1. a shorted capacitor of polar (Pca21) Hf0.5Zr0.5O2 (001) between Mo(110) electrodes, 8 cation planes thick, ordered alloy, bcc Mo strained to fit the film, abrupt single-domain model, polarization counted from cubic fluorite, polarized from bottom to top, with one added O atom between cation planes 4 and 5 from the bottom, one per 79 Å², neutral cell: r²SCAN+rVV10 (remark: not checked against measurements) d_NN(O–Zr) for the added O, after relaxation 2.66 angstrom, distance from the added O to the nearest O (after relaxation) 1.46 Å, d_NN(O–Hf) for the added O, after relaxation 2.10 angstrom